HSE06+D3(BJ) predicts that tetragonal FeS [P4/nmm] (uniaxial strain ε = -2% along [100]) has a lowest q = 0 optical phonon frequency ν_opt (minus sign if imaginary) of 268.1 1/cm.

PBEsol gives orthorhombic InGa₃SbAs₃ [Amm2] a heat of formation of -0.22 eV/atom.

HSE06 predicts that tetragonal La₂SrIn [P4/mmm] (remark: without LO-TO splitting) has a highest phonon wavenumber at q = 0 (without LO–TO splitting) of 110 1/cm.

r²SCAN+rVV10+SOC gives orthorhombic Sn₃SiGe₄ [Amm2] a heat of formation of 0.10 eV/atom.

PET-OMAD-S (machine-learned potential) gives tetragonal TiAgAl₂ [P4/mmm] a compression modulus of 106 GPa.

PET-OMat-S (machine-learned potential) predicts that TiIrZnAl [F-43m] (-3% uniaxial strain along [111]) has an atomic volume of 14.4 A^3/atom.

PBEsol gives orthorhombic Hf₃PbO₈ [Immm] (-2% isotropic strain within the (001) plane) an atomic volume of 12.5 A^3/atom.

PBEsol predicts that trigonal Mg₃HgZn₂Te₆ [P3m1] has a lowest q = 0 optical phonon frequency ν_opt (minus sign if imaginary) of 17.15 1/cm.

r²SCAN gives hexagonal FeGa₂Al₆ [P6̄2m] (remark: without LO-TO splitting) a highest phonon wavenumber at q = 0 (without LO–TO splitting) of 332 1/cm.

HSE12 gives RbPCl6 [C2/m] a calculated band gap Eg of 3.71 eV.

r²SCAN predicts that rhombohedral MgSn₂ [R32] has a calculated band gap Eg of 0.00 eV.

HISS gives Ta3Mg [P4/mmm] an atomic volume of 18.6 A^3/atom.

SevenNet-0 (machine-learned potential) predicts that A15 V₃Ge (+2.4% shear deformation between [001] and [110]) has an elastic strain energy of 1.303 meV per atom and a σ_shear of 1.283 GPa.

PBEsol gives hexagonal WMoVC₃ [P6̄] an atomic volume of 9.8 A^3/atom.

r²SCAN-L predicts that Mg2HfO4 [Pbam] has an atomic volume of 11.2 A^3/atom.

optPBE-vdW predicts that AlB2-type ZrB₂ [P6/mmm] (+4.5% shear deformation between [0001] and [11̄00]) has a D(E) averaged from about 0.2 eV below to about 0.2 eV above EF of 0.109 states/eV per atom, an unscreened plasma energy averaged over polarisation directions of 4.335 eV, a directionally averaged resistivity–mean free path product of 23.31 10⁻¹⁶ Ω m², an elastic strain energy of 15.85 meV per atom and a σ_shear of 10.87 GPa.

r²SCAN gives Sc2WC2 [C2/c] an EPC constant λ of 0.343 and an average distance an electron travels between collisions at 300 K of 6.216 nm.

PBEsol gives hexagonal BaMgOPo [P6₃mc] a lowest q = 0 optical phonon frequency ν_opt (minus sign if imaginary) of 38.28 1/cm.

PBEsol+D3(BJ) predicts that orthorhombic In₃BAs₄ [Pmm2] has an atomic volume of 23.1 A^3/atom.

MACE-MPA-0 (machine-learned potential) predicts that trigonal RuCoPbO₆ [P312] (under an applied pressure of 4 GPa) (remark: without LO-TO splitting) has a highest phonon wavenumber at q = 0 (without LO–TO splitting) of 583 1/cm.

r²SCAN gives rhombohedral SbAsP₆ [R3] a me* of 0.76 m_e.

B1WC gives Zn4SSe3 [Cm] a calculated direct gap Eg,dir of 2.375 eV.

r²SCAN+rVV10 gives orthorhombic CoMo₃ [Immm] (uniaxial strain ε = +1% along [001]) a D(E) averaged from about 0.2 eV below to about 0.2 eV above EF of 0.739 states/eV per atom, an average Fermi velocity of 4.589 10⁵ m/s, a spin polarisation in the vicinity of the Fermi level of 6.62 %, a maximum spin magnetic moment on a single atom of 1.859 μ_B, an elastic strain energy of 1.058 meV per atom and a uniaxial stress (tension positive) of 2.496 GPa.

vdW-DF3-opt1 predicts that PbAsO2I [Cmcm] has a me* of 0.27 m_e.

LDA predicts that hexagonal Zr₃Ga [P6₃/mmc] has a heat of formation of -0.37 eV/atom.

PBEsol predicts that Ba2ScO3F [P4/nmm] (-2.4% uniaxial strain along [001]) has an atomic volume of 16.2 A^3/atom.

PBEsol gives tetragonal HfV₂In₄ [I4/mmm] an atomic volume of 18.8 A^3/atom.

vdW-DF2 predicts that rhombohedral Hg₄S₃Te [R3m] (remark: without LO-TO splitting) has a highest phonon wavenumber at q = 0 (without LO–TO splitting) of 229 1/cm.

vdW-DF-cx gives monoclinic Ca₃CoC₄ [C2/m] (+1% isotropic strain within the (100) plane) an atomic volume of 15.1 A^3/atom.

r²SCAN-L predicts that trigonal Ga₅B₃N₆As₂ [P3m1] has a D(E) averaged from about 0.4 eV below to about 0.4 eV above EF of 0.070 states/eV per atom.

r²SCAN gives BaSrSn2N4 [I-4] (+1% uniaxial strain along [110]) a calculated direct gap Eg,dir of 1.675 eV.

r²SCAN predicts that RbMg3ZnPAs2 [Pmm2] has an atomic volume of 24.4 A^3/atom.